Relaxed structures from a DFT study of interstitial Cu at the Al core of the 30° Shockley partial in AlAs (F-43m)

They can include metastable forms and reference structures, such as a clean host or a free molecule. Learned potentials proposed many of the starting structures, and made any amorphous part.

The defect in the dipole's cell (Al288As288Cu, charge +3), relaxed in r2SCAN:
577
Lattice="21.4726 -19.6914 0.9582 20.3661 19.6914 -0.876 0 0 16.0645" pbc="T T T"
As 12.511 9.41 -0.37
Al 14.847 10.217 -0.255
Al 28.765 10.244 -0.311
As 17.215 6.143 -0.199
As 24.183 6.138 -0.162
Al 19.537 6.954 -0.165
Al 26.485 6.964 -0.219
As 19.51 9.412 -0.187
As 26.462 9.413 -0.23
Al 21.829 10.227 -0.181
As 14.873 12.689 -0.239
As 21.831 12.685 -0.154
Al 17.21 13.499 -0.164
Al 24.146 13.503 -0.181
As 21.944 2.858 -0.074
Al 17.284 3.688 -0.128
Al 24.243 3.686 -0.096
As 17.271 15.966 -0.082
As 24.167 15.96 -0.11
Al 19.612 16.803 -0.057
Al 15.239 0.418 0.046
Al 29.011 0.45 0.039
As 12.994 -0.459 0.129
As 19.771 -0.412 0.064
As 26.744 -0.424 0.075
Al 22.078 0.405 0.057
As 17.595 -3.683 0.205
Al 19.905 -2.866 0.177
Al 13.016 -2.92 0.281
Al 26.909 -2.881 0.258
As 29.332 -6.972 0.398
As 31.678 -3.652 0.409
Al 10.743 -6.3 0.461
Al 31.661 -6.15 0.493
As 10.778 -3.892 0.468
As 8.401 -7.01 0.592
Al 34.039 -2.959 0.749
Al 6.101 -2.898 0.705
As 6.145 -0.427 0.844
Al 3.907 0.445 0.947
As 34.254 -0.461 0.989
As 41.268 -0.422 1.054
Al 38.984 0.428 1.106
As 4.234 2.886 1.198
Al 6.597 3.682 1.269
Al 32.138 0.674 1.381
Al 34.592 3.8 1.413
As 6.652 6.143 1.374
As 34.591 6.228 1.485
As 32.275 3.039 1.647
Al 8.999 6.921 1.56
Al 11.344 10.237 1.62
As 11.441 2.818 1.667
As 13.706 6.135 1.715
Al 29.947 7.017 1.664
As 29.941 9.456 1.679
As 9.594 -0.612 1.754
Al 13.764 3.676 1.791
Al 27.685 3.716 1.844
As 27.657 6.162 1.786
Al 16.036 6.95 1.796
Al 23.015 6.956 1.844
As 16.02 9.413 1.766
As 22.989 9.41 1.824
Al 18.348 10.225 1.819
Al 25.3 10.227 1.785
As 18.363 12.688 1.845
As 25.296 12.68 1.81
As 18.457 2.863 1.903
As 25.409 2.861 1.921
Al 20.77 3.682 1.92
As 20.704 6.137 1.852
Al 20.688 13.507 1.864
As 20.738 15.969 1.943
Al 23.061 16.804 1.925
As 16.31 -0.413 2.109
As 23.266 -0.421 2.074
As 30.158 -0.426 2.118
Al 11.786 0.404 2.057
Al 18.611 0.412 2.068
Al 25.561 0.411 2.064
As 18.767 -16.806 2.183
Al 21.092 -15.976 2.153
As 21.147 -13.519 2.237
As 21.085 -3.688 2.192
Al 16.441 -2.868 2.215
Al 23.398 -2.877 2.204
Al 16.545 -12.666 2.288
Al 23.474 -12.704 2.251
As 16.534 -10.22 2.323
As 23.493 -10.243 2.284
Al 18.852 -9.409 2.281
Al 25.821 -9.437 2.332
As 18.826 -6.956 2.269
As 25.813 -6.971 2.309
Al 14.183 -6.157 2.348
Al 21.143 -6.144 2.256
As 14.142 -3.702 2.308
As 28.107 -3.694 2.303
Al 28.14 -6.166 2.385
Al 9.563 -3.011 2.393
Al 30.435 -2.891 2.363
As 30.492 -10.289 2.478
Al 11.893 -9.436 2.458
As 11.881 -6.995 2.493
As 32.835 -6.968 2.532
Al 7.237 -6.2 2.609
Al 35.175 -6.181 2.714
As 7.252 -3.752 2.663
Al 7.496 0.415 2.732
As 35.222 -3.694 2.786
Al 37.579 -2.893 2.876
As 2.836 -0.423 2.964
Al 0.552 0.425 3.015
As 37.711 -0.415 3.051
Al 35.464 0.529 3.14
As 7.818 2.823 3.264
As 35.666 2.944 3.414
Al 33.438 7.012 3.524
Al 10.189 3.585 3.609
As 10.181 6.069 3.597
As 12.512 9.407 3.65
Al 31.075 3.805 3.676
As 31.116 6.23 3.659
Al 12.511 6.928 3.702
Al 28.773 10.257 3.697
As 14.946 2.857 3.839
As 17.211 6.134 3.819
Al 26.486 6.975 3.797
As 19.513 9.41 3.83
As 26.467 9.425 3.784
Al 14.844 10.227 3.76
Al 21.833 10.228 3.836
As 14.864 12.703 3.776
Al 17.2 13.509 3.848
Al 24.162 13.512 3.834
As 21.944 2.859 3.939
As 28.837 2.895 3.865
Al 17.276 3.675 3.894
Al 24.239 3.69 3.919
As 24.185 6.142 3.852
Al 19.535 6.95 3.854
As 21.844 12.69 3.862
As 17.249 15.978 3.925
As 24.215 15.976 3.905
Al 19.588 16.804 3.954
As 19.798 -0.418 4.071
As 26.716 -0.428 4.104
Al 15.088 0.41 4.085
Al 22.09 0.407 4.064
Al 28.974 0.462 4.084
As 22.223 -16.809 4.156
Al 17.641 -15.956 4.204
Al 24.558 -15.982 4.172
As 17.61 -3.693 4.218
As 24.579 -3.697 4.234
Al 19.915 -2.872 4.191
As 12.751 -0.426 4.193
As 17.672 -13.504 4.286
As 24.625 -13.524 4.262
Al 19.997 -12.689 4.252
Al 26.961 -12.716 4.331
As 20.004 -10.233 4.287
Al 15.378 -9.417 4.344
Al 22.327 -9.422 4.288
As 15.355 -6.969 4.339
As 22.308 -6.963 4.273
Al 24.631 -6.159 4.304
Al 17.664 -6.147 4.279
Al 12.959 -2.879 4.301
Al 26.897 -2.886 4.28
As 26.991 -10.25 4.353
As 13.068 -10.247 4.432
As 29.333 -6.967 4.417
As 31.68 -3.631 4.427
Al 29.325 -9.449 4.462
Al 10.688 -6.139 4.484
Al 31.662 -6.134 4.511
As 10.645 -3.652 4.498
As 8.394 -6.987 4.604
Al 6.173 -2.897 4.716
Al 34.039 -2.897 4.795
As 6.43 -0.432 4.811
Al 4.09 0.414 4.934
As 34.28 -0.414 5.093
As 41.173 -0.419 5.055
Al 38.883 0.432 5.108
As 4.265 2.869 5.206
Al 6.616 3.672 5.269
As 6.661 6.136 5.379
Al 34.585 3.804 5.473
As 34.589 6.232 5.523
Al 9.003 6.923 5.569
Al 11.344 10.243 5.634
Al 32.23 0.68 5.655
As 11.398 2.788 5.708
As 32.263 3.056 5.677
As 13.695 6.117 5.736
Al 29.939 7.027 5.68
As 29.937 9.463 5.687
Al 13.742 3.651 5.817
As 27.65 6.168 5.801
Al 16.028 6.943 5.81
As 16.016 9.409 5.777
As 22.989 9.406 5.841
Al 18.345 10.225 5.831
Al 25.3 10.222 5.803
As 25.292 12.673 5.832
As 18.466 2.862 5.919
As 25.396 2.861 5.937
Al 20.778 3.679 5.939
Al 27.669 3.723 5.872
As 20.708 6.134 5.868
Al 23.019 6.952 5.862
As 18.362 12.691 5.852
Al 20.688 13.51 5.873
As 20.738 15.973 5.943
Al 23.062 16.811 5.923
As 16.333 -0.419 6.064
As 23.236 -0.426 6.094
As 30.171 -0.42 6.116
Al 18.63 0.41 6.057
Al 25.52 0.41 6.083
As 18.74 -16.808 6.2
Al 21.072 -15.977 6.169
As 21.078 -3.691 6.215
Al 16.442 -2.873 6.215
Al 23.39 -2.88 6.224
As 21.137 -13.52 6.253
Al 16.543 -12.666 6.314
Al 23.465 -12.699 6.268
As 16.533 -10.219 6.347
As 23.489 -10.24 6.3
Al 18.85 -9.41 6.301
As 18.822 -6.957 6.291
As 25.812 -6.97 6.326
Al 14.187 -6.163 6.347
Al 21.139 -6.148 6.276
As 14.144 -3.709 6.285
As 28.105 -3.69 6.321
Al 11.66 0.39 6.275
Al 11.893 -9.441 6.44
Al 25.818 -9.435 6.351
As 11.883 -7.001 6.437
Al 28.139 -6.163 6.403
Al 30.435 -2.888 6.388
As 30.494 -10.288 6.491
As 32.834 -6.962 6.547
Al 7.233 -6.212 6.636
Al 9.537 -3.008 6.63
Al 35.172 -6.166 6.735
As 7.231 -3.769 6.716
As 35.214 -3.684 6.816
Al 37.575 -2.887 6.901
As 2.846 -0.412 6.902
Al 0.548 0.424 6.971
Al 7.368 0.44 6.952
As 37.726 -0.419 7.108
Al 35.454 0.465 7.201
As 9.541 -0.604 7.253
As 7.781 2.858 7.3
As 35.663 2.907 7.447
Al 10.167 3.604 7.639
As 10.173 6.083 7.615
Al 33.426 7.04 7.552
Al 31.067 3.828 7.709
As 31.105 6.254 7.673
Al 12.507 6.932 7.717
As 12.512 9.411 7.664
Al 28.766 10.244 7.714
As 17.217 6.142 7.832
Al 26.486 6.964 7.823
As 19.511 9.412 7.843
As 26.463 9.413 7.804
Al 14.846 10.224 7.773
As 14.872 12.696 7.784
Al 24.146 13.502 7.849
As 14.969 2.858 7.852
As 28.832 2.898 7.872
Al 17.286 3.687 7.905
Al 24.247 3.682 7.949
As 24.185 6.135 7.873
Al 19.539 6.954 7.867
Al 21.831 10.227 7.851
As 21.832 12.686 7.876
Al 17.208 13.507 7.862
As 17.268 15.974 7.936
As 24.167 15.96 7.919
As 21.947 2.856 7.964
Al 19.607 16.807 7.967
As 19.776 -0.412 8.1
As 26.687 -0.427 8.099
Al 15.242 0.417 8.08
Al 22.084 0.404 8.098
Al 28.939 0.458 8.063
As 22.223 -16.811 8.159
Al 17.619 -15.965 8.228
Al 24.561 -15.985 8.173
As 17.595 -3.683 8.238
As 24.576 -3.699 8.25
Al 19.905 -2.867 8.211
As 12.996 -0.458 8.162
As 17.672 -13.512 8.306
As 24.626 -13.526 8.268
Al 19.993 -12.693 8.271
Al 26.965 -12.726 8.34
As 20.005 -10.237 8.304
Al 22.326 -9.424 8.306
As 22.309 -6.966 8.29
Al 24.63 -6.159 8.32
Al 17.656 -6.139 8.298
Al 13.017 -2.92 8.313
Al 26.891 -2.882 8.295
As 26.992 -10.258 8.367
Al 15.369 -9.406 8.364
As 15.341 -6.955 8.359
As 29.335 -6.968 8.433
As 31.687 -3.628 8.445
As 13.05 -10.209 8.452
Al 29.326 -9.45 8.477
Al 10.744 -6.301 8.492
Al 31.662 -6.125 8.526
As 10.779 -3.892 8.499
As 8.402 -7.01 8.619
Al 6.101 -2.899 8.735
Al 34.04 -2.846 8.825
As 6.143 -0.427 8.871
Al 3.905 0.445 8.97
As 41.247 -0.418 9.066
Al 38.952 0.423 9.115
As 34.196 -0.376 9.156
As 4.234 2.886 9.227
Al 6.597 3.683 9.3
As 6.652 6.143 9.406
Al 34.547 3.789 9.482
As 34.59 6.224 9.531
Al 8.999 6.923 9.592
As 11.441 2.817 9.699
As 32.235 3.058 9.667
As 13.707 6.135 9.747
Al 29.941 7.042 9.7
As 29.937 9.476 9.709
Al 11.344 10.244 9.651
As 9.593 -0.612 9.784
Al 13.764 3.676 9.823
As 27.661 6.159 9.825
Al 16.037 6.95 9.825
As 16.021 9.413 9.791
Al 18.348 10.226 9.847
Al 25.302 10.228 9.82
As 25.296 12.681 9.843
As 18.46 2.864 9.937
Al 27.707 3.707 9.905
As 20.706 6.137 9.885
Al 23.018 6.955 9.879
As 22.99 9.41 9.857
As 18.363 12.689 9.87
Al 20.688 13.509 9.893
As 30.082 -0.445 10.04
As 25.423 2.861 9.966
Al 20.773 3.682 9.957
As 20.737 15.971 9.967
Al 23.06 16.805 9.953
As 16.313 -0.411 10.143
As 23.278 -0.419 10.121
Al 11.785 0.404 10.088
Al 18.616 0.413 10.104
Al 25.578 0.411 10.123
As 18.754 -16.812 10.211
Al 21.079 -15.979 10.181
As 21.085 -3.687 10.227
Al 16.442 -2.866 10.248
Al 23.399 -2.875 10.242
Al 32.209 0.685 10.186
As 21.142 -13.522 10.268
Al 16.538 -12.667 10.327
Al 23.47 -12.706 10.282
As 23.49 -10.246 10.316
Al 18.852 -9.409 10.315
As 18.826 -6.955 10.302
As 25.808 -6.976 10.341
Al 21.143 -6.143 10.29
As 14.143 -3.699 10.341
As 28.092 -3.703 10.334
As 16.535 -10.219 10.357
Al 25.817 -9.439 10.364
Al 14.184 -6.154 10.381
Al 28.133 -6.169 10.416
Al 9.562 -3.012 10.424
Al 30.408 -2.869 10.377
As 30.493 -10.287 10.51
Al 11.894 -9.43 10.493
As 11.882 -6.989 10.525
As 32.838 -6.961 10.56
Al 7.238 -6.201 10.64
Al 35.181 -6.179 10.742
As 7.251 -3.753 10.694
As 35.243 -3.704 10.806
Al 7.493 0.414 10.761
Al 37.597 -2.891 10.91
As 2.837 -0.422 10.986
Al 0.552 0.425 11.029
As 37.792 -0.427 11.108
Al 35.517 0.429 11.139
As 7.816 2.822 11.295
As 35.666 2.884 11.444
Al 10.188 3.585 11.64
As 10.18 6.069 11.628
Al 33.442 7.03 11.561
Al 31.143 3.879 11.715
As 31.111 6.294 11.697
Al 12.51 6.927 11.732
As 12.512 9.405 11.679
Al 28.773 10.262 11.734
As 17.21 6.135 11.85
Al 26.492 6.973 11.834
As 26.469 9.424 11.819
Al 14.847 10.217 11.788
As 14.872 12.686 11.799
As 14.945 2.857 11.871
As 28.91 2.892 11.904
Al 17.275 3.677 11.925
As 24.189 6.142 11.887
Al 19.534 6.952 11.885
As 19.512 9.412 11.86
Al 21.832 10.231 11.868
As 21.842 12.692 11.893
Al 17.206 13.499 11.88
Al 24.16 13.514 11.866
As 24.212 15.978 11.935
As 21.951 2.861 11.976
Al 24.25 3.689 11.959
As 17.263 15.965 11.955
Al 19.598 16.801 11.987
As 19.806 -0.414 12.108
Al 15.087 0.41 12.116
Al 22.1 0.409 12.106
Al 29.074 0.441 12.092
As 22.222 -16.808 12.181
Al 17.619 -15.971 12.234
Al 24.557 -15.981 12.2
Al 19.918 -2.868 12.226
As 12.749 -0.425 12.224
As 26.778 -0.412 12.169
As 17.674 -13.514 12.317
As 24.626 -13.522 12.293
Al 19.995 -12.693 12.284
As 20.005 -10.234 12.319
Al 22.328 -9.42 12.32
As 22.312 -6.96 12.306
Al 24.635 -6.153 12.336
Al 17.668 -6.141 12.312
As 17.613 -3.688 12.252
As 24.588 -3.689 12.269
Al 12.958 -2.877 12.333
Al 26.907 -2.874 12.315
Al 26.962 -12.714 12.363
As 26.994 -10.247 12.384
Al 15.383 -9.408 12.377
As 15.359 -6.961 12.372
As 29.341 -6.959 12.445
As 31.697 -3.605 12.442
As 13.075 -10.23 12.467
Al 29.328 -9.443 12.494
Al 10.688 -6.135 12.517
Al 31.668 -6.112 12.535
As 10.644 -3.649 12.53
As 8.393 -6.983 12.638
Al 6.172 -2.897 12.748
Al 34.079 -2.912 12.815
As 6.427 -0.432 12.842
Al 32.323 0.78 12.754
Al 4.087 0.414 12.964
As 41.226 -0.425 13.091
Al 38.952 0.428 13.134
As 34.443 -0.467 13.213
As 4.263 2.87 13.236
Al 6.614 3.672 13.3
As 6.661 6.136 13.41
Al 34.595 3.801 13.479
As 34.606 6.233 13.547
Al 9.003 6.922 13.6
As 11.396 2.788 13.74
As 32.305 3.04 13.695
Al 29.94 7.04 13.721
As 29.937 9.474 13.73
Al 11.344 10.242 13.663
Al 13.74 3.651 13.849
As 13.694 6.117 13.767
As 27.659 6.157 13.835
Al 16.028 6.941 13.843
As 16.016 9.406 13.81
Al 25.299 10.224 13.835
As 18.463 2.864 13.95
Al 27.704 3.706 13.89
As 20.706 6.137 13.9
Al 23.018 6.955 13.892
As 22.988 9.409 13.873
Al 18.345 10.222 13.865
As 18.363 12.687 13.888
As 25.291 12.676 13.864
Al 20.688 13.509 13.908
As 25.418 2.864 13.973
Al 20.775 3.682 13.968
As 20.74 15.972 13.98
Al 23.064 16.811 13.959
As 16.331 -0.417 14.096
As 23.261 -0.419 14.135
Al 18.627 0.413 14.087
Al 25.553 0.414 14.124
As 18.754 -16.807 14.224
Al 21.08 -15.974 14.198
As 21.085 -3.686 14.248
Al 16.442 -2.871 14.247
As 30.429 -0.36 14.227
As 21.144 -13.517 14.284
Al 16.552 -12.66 14.34
Al 23.47 -12.695 14.299
As 23.495 -10.235 14.331
Al 18.856 -9.406 14.333
As 18.827 -6.952 14.324
Al 21.144 -6.143 14.309
As 14.143 -3.707 14.318
As 28.135 -3.668 14.348
Al 23.398 -2.875 14.257
Al 11.658 0.39 14.307
As 16.54 -10.214 14.378
Al 25.824 -9.427 14.381
As 25.824 -6.959 14.357
Al 14.188 -6.159 14.379
Al 28.153 -6.147 14.43
Al 30.469 -2.852 14.408
As 30.494 -10.289 14.522
Al 11.893 -9.434 14.472
As 11.883 -6.995 14.47
As 32.835 -6.963 14.572
Al 7.233 -6.212 14.671
As 7.229 -3.768 14.75
Al 9.536 -3.008 14.663
Al 35.184 -6.202 14.762
As 35.247 -3.732 14.829
Al 37.603 -2.907 14.935
As 2.86 -0.414 14.942
Al 0.566 0.425 15.015
Al 7.364 0.439 14.985
Cu 32.758 -0.043 15.079
As 37.85 -0.445 15.151
Al 35.623 0.467 15.173
As 9.539 -0.603 15.287
As 7.779 2.857 15.332
As 35.698 2.906 15.459
As 10.172 6.082 15.647
Al 33.432 7.04 15.565
Al 10.165 3.603 15.671
Al 31.107 3.806 15.7
As 31.118 6.236 15.702
Al 12.506 6.931 15.749
As 14.967 2.859 15.884
As 28.863 2.891 15.91
As 22.227 -16.809 16.192
Al 24.564 -15.984 16.206
Al 17.648 -15.958 16.255
As 17.683 -13.506 16.334
As 24.628 -13.525 16.301
Al 20.003 -12.688 16.302
As 20.011 -10.232 16.336
Al 22.332 -9.419 16.338
As 22.316 -6.961 16.322
Al 17.656 -6.138 16.329
As 24.59 -3.692 16.281
Al 26.965 -12.726 16.372
As 26.992 -10.257 16.398
Al 15.371 -9.405 16.392
As 15.342 -6.954 16.391
Al 24.638 -6.154 16.351
As 13.051 -10.209 16.481
Al 29.325 -9.454 16.509
